amorphous In-Ga-Zn-O (In:Ga:Zn = 10:1:1), In atom (bonded to 6 O; 2.57 Å from the defect) at interstitial H (charge +1; as a hydroxyl; nearest metals In at 2.5 Å, In at 2.6 Å, In at 2.8 Å, In at 2.9 Å and In at 2.9 Å) by DFT (r2SCAN) (remark: not checked against measurements; a learned potential made the glass; the structure isn't a minimum in HSE06; includes a lasting rearrangement of the glass; without the cell's charged background, about 0.2 eV higher per unit of positive charge; with the core hole its sign may differ) => initial-state contribution to the In 1s binding energy shift from the average over In atoms in the defect-free film 0.05 eV, initial-state indium 1s core-electron binding energy minus that of the same atom without the defect 0.02 eV
Ta<sub>2</sub>C (tantalum hemicarbide) (space group P-3m1, #164), dissolved W, rich limits set by the pure elements or spontaneous vacancies, ignoring other compounds by optB86b-vdW on r2SCAN geometries (remark: the same calculation in r2SCAN missed its lab check) => equilibrium activation energy Q for diffusion via Ta vacancies in the Ta-rich limit, measured from its lowest-energy site 9.06 eV, Q (V_Ta mechanism, equilibrium, C-rich, from the most stable site) 8.06 eV